DFT results

Within r²SCAN, an O atom (bonded to 2 Ga and 2 Zn; 3.24 Å from the defect) at an O vacancy (charge 0; the missing O was bonded to 2 Ga and 1 Zn; nearest metals Zn at 1.4 Å, Ga at 1.6 Å, Ga at 2.6 Å, Ga at 3.2 Å and Zn at 3.5 Å) in amorphous InGaZnO4 generated with a cooling rate of 3 K/ps (remark: such values missed their lab check; a learned potential made the glass) is found to have a quadrupole coupling C_Q of ¹⁷O of -2.60 MHz and a field-gradient asymmetry η of 0.68.